First-principles data

Compound; Symmetry; Functional; Largest local spin magnetic moment μ_spin [Bohr magnetons]; Maximum absolute site-resolved orbital moment m_orb [Bohr magnetons]
VPb2Br6; #12; PBEsol+SOC; 2.582; 0.043